Relaxed structures from a DFT study of Ge on Si's site at the C core of the 90° Shockley partial in SiC (F-43m)

They can include metastable forms and reference structures, such as a clean host or a free molecule. Learned potentials proposed many of the starting structures, and made any amorphous part.

The defect in the dipole's cell (C288GeSi287, charge -2), relaxed in r2SCAN:
576
Lattice="15.0888 -15.1411 0.0158 16.9147 15.1411 -0.0209 0 0 12.3218" pbc="T T T"
Si 17.456 -12.282 0.012
C 12.052 -10.415 0.011
Si 13.833 -9.775 0.01
C 8.44 -7.88 0.017
C 13.819 -7.883 0.007
Si 15.603 -7.25 0.007
C 15.64 -5.365 0.006
C 20.922 -5.379 0.006
Si 22.694 -4.784 0.022
Si 6.601 -4.692 0.012
Si 12.09 -4.713 0.003
Si 17.425 -4.729 0.004
C 22.749 -2.9 0.024
C 27.845 -2.92 0.009
C 6.525 -2.8 0.007
C 12.194 -2.825 0.001
C 17.534 -2.844 0.001
Si 2.874 -2.194 0.012
Si 14.032 -2.199 0.003
C 2.614 -0.306 0.033
C 14.295 -0.315 0.004
Si 0.81 0.323 0.005
Si 6.052 0.363 0.017
C 16.277 2.213 0
C 27.276 2.156 0.012
Si 18.074 2.843 -0.002
Si 29.046 2.831 -0.002
Si 12.828 2.894 0.001
C 18.155 4.738 0.002
C 23.548 4.685 0.028
C 12.868 4.762 0.006
Si 25.348 5.334 0.005
Si 14.632 5.374 0.003
Si 19.949 5.357 0.005
C 9.338 7.241 -0.002
C 14.637 7.254 0.006
C 19.967 7.258 0.003
Si 11.104 7.848 0.02
Si 16.402 7.886 0
Si 21.755 7.896 0.01
C 11.08 9.712 0.048
C 16.363 9.775 -0.004
C 21.73 9.797 -0.001
Si 12.826 10.352 0.006
Si 18.128 10.41 -0.007
C 18.029 12.3 -0.014
Si 14.47 12.906 -0.016
Si 10.917 0.493 0.139
Si 23.54 2.756 0.081
Si 24.519 -2.328 0.175
C 25.057 -0.506 0.613
Si 8.819 0.501 1.166
C 26.592 -0.498 1.319
C 13.054 -12.936 1.549
C 14.735 -10.406 1.549
C 20.029 -10.365 1.531
Si 16.502 -9.767 1.549
C 11.126 -7.887 1.547
C 16.487 -7.884 1.546
C 21.773 -7.881 1.538
Si 12.926 -7.251 1.549
Si 18.256 -7.245 1.544
C 12.963 -5.354 1.548
C 18.287 -5.367 1.544
C 7.548 -5.296 1.548
Si 9.367 -4.661 1.511
Si 14.768 -4.727 1.546
Si 20.059 -4.748 1.546
C 20.145 -2.867 1.539
C 14.877 -2.839 1.548
C 9.408 -2.734 1.45
Si 11.339 -2.152 1.526
Si 16.691 -2.202 1.541
C 22.17 -0.379 1.489
C 16.937 -0.317 1.526
Si 18.757 0.314 1.498
Si 30.173 0.312 1.513
C 3.259 2.231 1.534
C 13.649 2.22 1.542
C 18.96 2.204 1.529
C 8.449 2.317 1.466
Si 15.427 2.848 1.542
Si 20.79 2.807 1.533
Si 4.982 2.906 1.517
Si 10.203 2.943 1.526
C 15.497 4.738 1.543
C 20.847 4.714 1.543
C 26.242 4.666 1.539
C 10.22 4.794 1.539
Si 6.695 5.404 1.508
Si 11.992 5.377 1.545
Si 17.277 5.368 1.542
C 17.291 7.262 1.542
C 22.665 7.256 1.55
Si 13.749 7.87 1.548
Si 19.071 7.892 1.541
C 13.714 9.748 1.549
C 19.04 9.791 1.537
Si 15.462 10.393 1.537
Si 20.821 10.434 1.537
C 15.37 12.28 1.525
Si 17.108 12.931 1.525
C 16.887 14.822 1.52
Si 14.813 -12.293 1.552
Si 11.127 -9.802 1.552
Si 23.543 -7.294 1.551
Si 7.543 -7.229 1.559
C 23.539 -5.446 1.559
Si 25.289 -4.841 1.626
C 3.823 -2.809 1.557
Si 21.917 -2.269 1.554
Si 26.963 -2.333 1.556
Si 5.611 -2.143 1.569
C 5.335 -0.255 1.614
C 11.76 -0.299 1.591
Si 3.481 0.345 1.564
Si 13.506 0.326 1.562
Si 26.265 2.729 1.555
Si 22.652 5.332 1.568
C 11.989 7.241 1.557
C 25.262 -2.999 1.717
C 24.381 2.107 1.666
Si 23.915 0.232 1.871
C 9.095 -0.277 2.894
Si 8.603 -2.106 3.022
C 29.278 -0.337 3.012
Si 21.334 0.272 3.019
Si 27.4 0.264 2.964
Si 7.579 2.947 3.015
C 7.579 4.802 3.043
C 15.714 -12.925 3.09
Si 17.463 -12.283 3.093
C 12.047 -10.423 3.089
C 17.393 -10.401 3.088
Si 13.83 -9.779 3.088
Si 19.147 -9.756 3.082
C 8.44 -7.883 3.097
C 13.819 -7.888 3.087
C 19.127 -7.886 3.083
Si 15.602 -7.253 3.086
Si 20.89 -7.27 3.08
Si 10.235 -7.229 3.085
C 15.64 -5.367 3.085
C 20.899 -5.414 3.085
C 10.255 -5.304 3.072
Si 22.663 -4.844 3.092
Si 12.079 -4.704 3.087
Si 17.425 -4.73 3.083
Si 6.653 -4.636 3.094
C 22.672 -3.019 3.089
C 27.848 -2.906 3.103
C 12.163 -2.807 3.097
C 17.532 -2.847 3.08
C 6.644 -2.668 3.093
Si 2.867 -2.195 3.09
Si 14.025 -2.191 3.091
Si 19.318 -2.219 3.077
C 2.622 -0.304 3.088
C 14.301 -0.312 3.112
C 19.545 -0.332 3.056
Si 0.822 0.325 3.071
Si 10.872 0.347 3.092
Si 16.105 0.321 3.086
C 11.016 2.238 3.061
C 16.287 2.213 3.079
C 21.657 2.16 3.096
C 27.242 2.162 3.066
C 5.821 2.353 3.069
Si 18.086 2.841 3.074
Si 29.03 2.821 3.061
Si 12.793 2.851 3.077
C 12.848 4.735 3.084
C 18.161 4.738 3.079
C 23.545 4.684 3.129
Si 25.348 5.33 3.087
Si 9.343 5.397 3.074
Si 14.622 5.361 3.083
Si 19.956 5.36 3.083
C 14.63 7.245 3.086
C 9.337 7.251 3.083
C 19.976 7.268 3.08
Si 11.107 7.843 3.103
Si 16.397 7.881 3.081
Si 21.77 7.906 3.085
C 11.09 9.696 3.13
C 16.36 9.771 3.078
C 21.761 9.832 3.076
Si 12.826 10.355 3.095
Si 18.124 10.407 3.075
C 18.025 12.298 3.065
Si 14.464 12.915 3.057
Si 6.016 0.502 3.216
Si 23.527 2.76 3.188
Si 24.352 -2.35 3.268
C 23.845 -0.517 3.73
Si 8.109 0.509 4.25
C 22.303 -0.501 4.404
C 26.734 -0.383 4.548
C 8.437 2.321 4.55
C 13.038 -12.939 4.623
Si 14.806 -12.298 4.628
C 14.731 -10.409 4.629
C 20.027 -10.362 4.631
Si 11.145 -9.779 4.631
Si 16.5 -9.77 4.628
C 11.136 -7.875 4.624
C 16.484 -7.887 4.627
C 21.775 -7.879 4.621
Si 23.544 -7.284 4.638
Si 7.542 -7.23 4.638
Si 12.931 -7.246 4.625
Si 18.253 -7.25 4.624
C 12.967 -5.354 4.623
C 18.282 -5.374 4.625
C 23.541 -5.429 4.645
C 7.548 -5.3 4.633
Si 20.053 -4.761 4.623
Si 9.365 -4.664 4.623
Si 14.771 -4.728 4.626
C 20.131 -2.89 4.621
C 3.806 -2.828 4.624
C 14.883 -2.844 4.625
C 9.401 -2.736 4.62
Si 21.899 -2.326 4.611
Si 26.957 -2.275 4.632
Si 16.693 -2.202 4.62
Si 5.576 -2.144 4.629
C 16.94 -0.318 4.622
Si 3.419 0.337 4.647
Si 13.442 0.337 4.646
Si 18.738 0.317 4.604
Si 30.152 0.31 4.571
C 3.252 2.231 4.623
C 13.638 2.221 4.621
C 18.949 2.209 4.617
Si 15.425 2.845 4.617
Si 20.77 2.822 4.621
Si 26.334 2.808 4.637
Si 4.978 2.912 4.621
Si 10.197 2.898 4.599
C 15.495 4.736 4.621
C 20.84 4.725 4.627
C 26.276 4.711 4.622
C 10.216 4.766 4.61
Si 22.644 5.343 4.648
Si 6.697 5.402 4.594
Si 11.986 5.366 4.627
Si 17.276 5.365 4.619
C 11.987 7.234 4.639
C 17.29 7.258 4.62
C 22.663 7.263 4.63
Si 13.748 7.864 4.627
Si 19.07 7.888 4.62
C 13.716 9.74 4.628
C 19.037 9.784 4.614
Si 15.462 10.395 4.617
Si 20.815 10.425 4.614
C 15.369 12.286 4.603
Si 17.109 12.932 4.603
C 16.888 14.825 4.585
Si 25.298 -4.83 4.684
C 25.277 -2.979 4.739
Si 11.298 -2.154 4.653
C 5.162 -0.28 4.682
C 11.577 -0.27 4.694
C 24.554 2.141 4.737
Si 24.985 0.257 4.952
C 7.824 -0.282 5.962
Si 21.506 0.262 6.05
Si 8.324 -2.136 6.095
C 19.633 -0.336 6.103
C 29.36 -0.34 6.127
Si 27.565 0.263 6.081
C 21.686 2.161 6.138
C 5.873 2.258 6.145
Si 7.589 2.933 6.103
C 7.578 4.79 6.129
Si 9.345 5.385 6.149
C 18.029 12.3 6.147
Si 14.469 12.907 6.144
C 15.707 -12.926 6.171
Si 17.456 -12.282 6.173
C 12.052 -10.415 6.172
C 17.392 -10.396 6.169
Si 13.832 -9.775 6.171
Si 19.145 -9.739 6.163
C 8.44 -7.88 6.178
C 13.819 -7.883 6.168
C 19.133 -7.868 6.164
Si 15.603 -7.25 6.168
Si 20.901 -7.251 6.162
Si 10.238 -7.239 6.165
C 15.64 -5.365 6.167
C 20.922 -5.38 6.167
C 10.269 -5.329 6.152
Si 22.694 -4.785 6.183
Si 6.601 -4.692 6.172
Si 12.09 -4.713 6.163
Si 17.425 -4.73 6.165
C 22.75 -2.901 6.184
C 27.844 -2.919 6.169
C 6.525 -2.8 6.168
C 12.194 -2.825 6.162
C 17.534 -2.844 6.162
Si 2.874 -2.194 6.173
Si 14.032 -2.199 6.163
Si 19.329 -2.216 6.153
C 2.614 -0.306 6.194
C 14.295 -0.315 6.164
Si 0.809 0.323 6.166
Si 16.093 0.323 6.152
Si 6.052 0.363 6.178
C 16.277 2.213 6.158
C 27.27 2.157 6.164
C 11.072 2.342 6.154
Si 18.074 2.843 6.153
Si 23.538 2.756 6.217
Si 29.042 2.831 6.154
Si 12.828 2.894 6.161
C 18.155 4.738 6.161
C 23.547 4.685 6.19
C 12.868 4.762 6.167
Si 25.348 5.334 6.167
Si 14.632 5.374 6.164
Si 19.949 5.357 6.165
C 9.338 7.241 6.159
C 14.637 7.254 6.167
C 19.967 7.259 6.163
Si 11.104 7.848 6.181
Si 16.402 7.886 6.161
Si 21.755 7.896 6.166
C 11.08 9.712 6.209
C 16.363 9.776 6.157
C 21.73 9.797 6.156
Si 12.826 10.352 6.167
Si 18.128 10.41 6.154
Si 24.52 -2.33 6.33
Si 10.917 0.493 6.3
C 25.058 -0.511 6.76
Si 8.819 0.501 7.327
C 26.591 -0.498 7.476
C 9.408 -2.733 7.611
C 8.449 2.317 7.627
C 13.05 -12.936 7.708
Si 14.811 -12.293 7.712
C 14.735 -10.406 7.71
C 20.029 -10.365 7.692
Si 11.127 -9.801 7.713
Si 16.502 -9.767 7.709
C 11.127 -7.887 7.708
C 16.487 -7.884 7.707
C 21.773 -7.881 7.699
Si 12.926 -7.251 7.71
Si 23.543 -7.294 7.712
Si 7.543 -7.225 7.719
Si 18.256 -7.246 7.705
C 12.963 -5.354 7.709
C 18.287 -5.368 7.705
C 23.539 -5.446 7.72
C 7.549 -5.293 7.709
Si 9.368 -4.659 7.671
Si 14.768 -4.727 7.706
Si 20.059 -4.749 7.707
C 20.145 -2.868 7.7
C 3.823 -2.809 7.717
C 14.876 -2.839 7.709
Si 21.918 -2.27 7.714
Si 26.963 -2.333 7.716
Si 11.34 -2.152 7.687
Si 16.69 -2.202 7.701
Si 5.611 -2.142 7.73
C 22.17 -0.38 7.651
C 16.934 -0.317 7.687
Si 3.481 0.345 7.725
Si 13.506 0.326 7.722
Si 18.753 0.313 7.657
Si 30.171 0.312 7.673
C 3.259 2.231 7.695
C 13.649 2.22 7.703
C 18.949 2.203 7.685
Si 26.27 2.726 7.708
Si 15.428 2.848 7.701
Si 20.773 2.807 7.687
Si 4.982 2.906 7.678
Si 10.203 2.943 7.686
C 15.498 4.738 7.704
C 20.847 4.715 7.703
C 26.241 4.667 7.701
C 10.22 4.794 7.7
Si 22.649 5.348 7.722
Si 6.695 5.404 7.669
Si 11.992 5.377 7.706
Si 17.277 5.368 7.702
C 11.989 7.241 7.718
C 17.292 7.262 7.702
C 22.663 7.266 7.706
Si 13.749 7.87 7.709
Si 19.072 7.892 7.702
C 13.713 9.748 7.71
C 19.041 9.791 7.697
Si 15.462 10.393 7.698
Si 20.821 10.434 7.696
C 15.37 12.28 7.685
Si 17.108 12.931 7.685
C 16.886 14.822 7.68
Si 25.288 -4.841 7.787
C 5.335 -0.255 7.774
C 11.76 -0.298 7.752
C 24.407 2.081 7.772
C 25.262 -2.998 7.877
Si 23.921 0.225 8.019
C 9.095 -0.277 9.055
Si 27.398 0.263 9.126
C 17.392 -10.401 9.249
Si 13.83 -9.779 9.249
Si 19.147 -9.756 9.243
C 13.819 -7.888 9.248
C 19.127 -7.886 9.244
Si 15.602 -7.253 9.247
Si 20.891 -7.27 9.242
Si 10.238 -7.223 9.246
C 15.64 -5.367 9.246
C 20.899 -5.414 9.246
C 10.257 -5.301 9.233
Si 12.08 -4.703 9.248
Si 17.424 -4.731 9.244
C 17.53 -2.849 9.241
Si 19.315 -2.222 9.238
Si 8.603 -2.105 9.183
C 2.622 -0.305 9.249
C 19.537 -0.338 9.217
C 29.277 -0.337 9.173
Si 0.821 0.325 9.232
Si 16.104 0.32 9.247
Si 21.322 0.261 9.178
C 11.017 2.238 9.222
C 16.284 2.212 9.239
C 27.24 2.161 9.227
C 5.821 2.353 9.23
Si 18.082 2.841 9.235
Si 29.029 2.82 9.222
Si 7.579 2.947 9.175
Si 12.794 2.851 9.238
C 12.849 4.735 9.245
C 18.16 4.738 9.24
C 7.579 4.802 9.204
Si 25.355 5.346 9.247
Si 9.343 5.397 9.235
Si 14.622 5.36 9.244
Si 19.956 5.36 9.243
C 14.63 7.244 9.246
C 9.337 7.251 9.244
C 19.977 7.269 9.241
Si 16.398 7.881 9.242
Si 21.769 7.911 9.246
C 16.36 9.771 9.238
C 21.761 9.835 9.237
Si 18.124 10.407 9.235
C 18.025 12.298 9.226
Si 14.463 12.915 9.218
C 15.713 -12.925 9.251
Si 17.463 -12.283 9.254
C 12.047 -10.423 9.25
C 8.445 -7.872 9.258
Si 22.664 -4.843 9.254
Si 6.654 -4.634 9.255
C 22.674 -3.017 9.251
C 27.847 -2.906 9.264
C 12.164 -2.806 9.258
C 6.644 -2.667 9.254
Si 2.867 -2.196 9.25
Si 14.025 -2.191 9.252
C 14.3 -0.312 9.273
Si 10.873 0.347 9.253
C 21.584 2.142 9.255
C 23.546 4.757 9.287
Si 11.107 7.844 9.264
C 11.089 9.697 9.291
Si 12.825 10.355 9.256
Si 24.353 -2.347 9.429
Si 6.016 0.502 9.377
Ge 23.519 2.763 9.364
C 23.848 -0.51 9.892
Si 8.11 0.509 10.411
C 22.304 -0.498 10.563
C 26.737 -0.386 10.713
Si 30.151 0.309 10.732
C 8.438 2.321 10.711
C 16.888 14.825 10.746
C 13.037 -12.939 10.784
Si 14.806 -12.298 10.79
C 14.731 -10.409 10.79
C 20.027 -10.362 10.792
Si 11.146 -9.778 10.792
Si 16.5 -9.77 10.789
C 11.136 -7.874 10.785
C 16.484 -7.887 10.788
C 21.775 -7.879 10.783
Si 23.544 -7.283 10.799
Si 7.543 -7.225 10.8
Si 12.931 -7.246 10.786
Si 18.253 -7.25 10.785
C 12.968 -5.354 10.784
C 18.282 -5.374 10.786
C 23.541 -5.428 10.806
C 7.549 -5.297 10.795
Si 20.053 -4.761 10.784
Si 25.297 -4.828 10.846
Si 9.365 -4.662 10.784
Si 14.771 -4.728 10.787
C 20.131 -2.889 10.782
C 3.806 -2.828 10.785
C 14.883 -2.844 10.786
C 9.402 -2.735 10.782
Si 21.9 -2.324 10.773
Si 26.959 -2.276 10.795
Si 11.298 -2.154 10.814
Si 16.693 -2.203 10.782
Si 5.576 -2.144 10.79
C 5.162 -0.28 10.843
C 16.938 -0.318 10.783
Si 3.418 0.337 10.808
Si 13.442 0.337 10.807
Si 18.735 0.316 10.766
C 3.252 2.231 10.784
C 13.638 2.221 10.782
C 18.938 2.208 10.783
Si 15.425 2.844 10.779
Si 20.754 2.822 10.788
Si 26.347 2.807 10.809
Si 4.978 2.912 10.781
Si 10.197 2.898 10.76
C 15.496 4.736 10.783
C 20.84 4.725 10.788
C 26.276 4.711 10.783
C 10.216 4.766 10.77
Si 6.697 5.402 10.755
Si 11.986 5.366 10.788
Si 17.277 5.364 10.781
Si 22.641 5.359 10.815
C 11.987 7.234 10.8
C 17.29 7.258 10.781
C 22.66 7.274 10.796
Si 13.748 7.863 10.788
Si 19.07 7.888 10.781
C 13.716 9.74 10.789
C 19.037 9.784 10.775
Si 15.462 10.395 10.777
Si 20.815 10.425 10.776
C 15.369 12.286 10.764
Si 17.109 12.932 10.764
C 25.276 -2.976 10.903
C 11.577 -0.269 10.856
C 24.591 2.122 10.965
Si 24.992 0.247 11.127
C 7.824 -0.282 12.122
Si 21.507 0.263 12.21
Si 27.568 0.262 12.246
C 15.707 -12.926 12.332
C 17.392 -10.396 12.33
Si 19.145 -9.739 12.324
C 19.133 -7.868 12.325
Si 20.901 -7.251 12.323
Si 10.238 -7.239 12.326
C 10.269 -5.329 12.313
Si 19.329 -2.216 12.314
Si 8.324 -2.136 12.256
C 19.634 -0.335 12.263
C 29.362 -0.341 12.289
Si 16.093 0.323 12.314
C 21.688 2.162 12.297
C 5.873 2.258 12.306
C 11.072 2.342 12.315
Si 7.589 2.933 12.264
C 7.578 4.79 12.289
Si 9.345 5.386 12.309
